formula; symmetry; case; theory; adsorption energy E_ads of F at the r2SCAN level [eV]
AlB2-type HfB₂ (0001); P6/mmm; slab: large; r2SCAN; -2.88
Mn₆Fe₇ (0001); R3̄m; -; r2SCAN; -1.717
ZrIn₃ (112); I4/mmm; -; r2SCAN; -1.968
HfCrGe₂ (001); Pbam; -; r2SCAN; -2.278
Zr₃Ru₃Ge₂B (0001); P6̄2m; slab: large; r2SCAN; -2.85
Zr₁₀C₉; C2/c; -; r2SCAN; -2.871
Hf₂Al₅Ge (112); P4/mmm; slab: large; r2SCAN; -2.273
Hf₆C₅O; C2/m; -; r2SCAN; -2.041
NbMn₂Ni₉ (113); P4/mmm; -; r2SCAN; -1.666
Nb₃Ga₂ (201); P4/mbm; slab: large; r2SCAN; -2.06
Mn₃Co₃Ga₂ (112̄0); R3m; -; r2SCAN; -1.22
Zr₂Sb (112); I4/mmm; slab: large; r2SCAN; -2.914